Simulation summary

Sc5As2Se [Pnma, no. 62], (010) slab, top layer As, then Sc
functional: r2SCAN
specific surface energy: 1.18 J m-2

LiEuSb [Pnma, no. 62], (100) slab, top layer a half layer of Eu, then Li, Sb, Sb, Li, 2 Eu and Li
functional: r2SCAN+rVV10
specific surface energy: 0.89 J m-2

cesium hydrosulfide [I4/m, no. 87], (101) slab, top layer Cs, then CsS2H
functional: r2SCAN+rVV10
specific surface energy: 0.27 J m-2

gadolinium oxyorthosilicate [C2/c, no. 15], (001) slab, top layer Gd, then O
functional: r2SCAN
specific surface energy: 1.26 J m-2

lithium dihydrogen phosphite [Pna21, no. 33], (010) slab, top layer H, then H (out of Li2H2), PO, O, O, H, Li2H (out of Li2H2) and O
functional: r2SCAN
specific surface energy: 0.34 J m-2

tetragonal Sr2ZnMoO6, (101) slab, top layer a half layer of Zn, then O
functional: r2SCAN
specific surface energy: 1.03 J m-2

Sc4BiS2 [Cmcm, no. 63], (001) slab, top layer a half layer of ScBi, then Sc
functional: r2SCAN
specific surface energy: 1.14 J m-2

Sb8Se9S3 [P-1, no. 2], (012) slab, top layer SeS, then 4 Sb
functional: r2SCAN+rVV10
specific surface energy: 0.28 J m-2

La2Ti4O11 [C2/c], (001) surface, ending in 2 O over LaTiO
functional: r2SCAN
specific surface energy: 0.94 J m-2

YFe2Ge2 [I4/mmm, no. 139], (001) slab, top layer a half layer of Y, then Ge
functional: r2SCAN
specific surface energy: 1.63 J m-2

Bi2FeSbO8 [Cmmm, no. 65], (010) slab, top layer 2 O, then Bi2FeSbO4
functional: r2SCAN
specific surface energy: 0.44 J m-2

sodium tetraamidogallate [P21/c, no. 14], (010) slab, top layer 2 H (out of N6H4), then N (out of NaGaNH2), 2 H, H, NaGaH2 (out of NaGaNH2), H, N6H2 (out of N6H4), H and NaGaNH2
functional: r2SCAN+rVV10
specific surface energy: 0.25 J m-2

MgTeO4 [P2/c, no. 13], (010) slab, top layer 2 O, then Mg
functional: r2SCAN
specific surface energy: 0.95 J m-2

BaSrMgSbP [Cmc21, no. 36], (010) slab, top layer Ba, then P
functional: r2SCAN+rVV10
specific surface energy: 0.79 J m-2

FeRh2Se4 [C2/m], (100) surface, ending in half a plane of Fe over 2 Se
functional: r2SCAN
specific surface energy: 0.54 J m-2

Nb2PS10 [P21212], (010) surface, ending in S over 4 S
functional: r2SCAN+rVV10
specific surface energy: 0.18 J m-2

epsilon-dititanium nitride, (001) slab, top layer a half layer of Ti2N, then Ti2N
functional: r2SCAN
specific surface energy: 3.02 J m-2

YRu2Si2 [I4/mmm], (103) surface, ending in Ru over Si
functional: r2SCAN
specific surface energy: 1.83 J m-2

B1 terbium antimonide, (111) slab, top layer a half layer of Sb, then Tb
functional: r2SCAN+rVV10
specific surface energy: 1.68 J m-2

Zr4NbTe4 [I4/m, no. 87], (100) slab, top layer Te, then Zr
functional: r2SCAN
specific surface energy: 0.65 J m-2

Y3P2Se [P-3m1], (10-12) surface, ending in Y over YP2Se
functional: r2SCAN
specific surface energy: 0.78 J m-2

Cu3Si [Pm-3m], (110) surface, ending in half a plane of CuSi over 2 Cu
functional: r2SCAN
specific surface energy: 1.43 J m-2

molybdenum diarsenide [C2/m, no. 12], (10-1) slab, top layer As, then As and Mo
functional: r2SCAN
specific surface energy: 0.96 J m-2

LaScSb [I4/mmm, no. 139], (103) slab, top layer a half layer of Sc, then Sb
functional: r2SCAN+rVV10
specific surface energy: 1.20 J m-2

MnPt3O6 [Cmmm, no. 65], (100) slab, top layer a half layer of Pt, then 2 O
functional: r2SCAN
specific surface energy: 1.78 J m-2

orthorhombic inverse perovskite Ca3GeO [Pnma, no. 62], (121) slab, top layer 4 Ca, then Ca
functional: r2SCAN
remark: The ionisation energy lies outside the usual range, so it may be wrong
specific surface energy: 0.86 J m-2

Ti5C4N [Immm, no. 71], (010) slab, top layer Ti5C4N, then Ti5C4N
functional: r2SCAN
specific surface energy: 1.65 J m-2

lanthanum diarsenide [P21/c, no. 14], (102) slab, top layer LaAs2, then LaAs2
functional: r2SCAN+rVV10
specific surface energy: 1.11 J m-2

tin selenohypodiphosphate [P21/c, no. 14], (001) slab, top layer Se, then Sn
functional: r2SCAN+rVV10
specific surface energy: 0.29 J m-2

WMo2Se6 [P-6m2, no. 187], (0001) slab, top layer Se, then Mo, Se and Se
functional: r2SCAN+rVV10
specific surface energy: 0.13 J m-2

MgZr6N [P-1, no. 2], (12-1) slab, top layer Zr, then MgZr4N
functional: r2SCAN
specific surface energy: 1.54 J m-2

VGa [P4/mmm, no. 123], (100) slab, top layer a half layer of V, then Ga
functional: r2SCAN
specific surface energy: 1.68 J m-2